DFT results

Ti4Pd4Au3 (I4/mmm, tetragonal), (001) surface, 15.7 Å thin film by LDA => vacuum work function 4.9 eV
Sc2PdZn6 (C2/m, monoclinic), (110) surface, 9.5 Å thin film by BLYP => vacuum work function 3.2 eV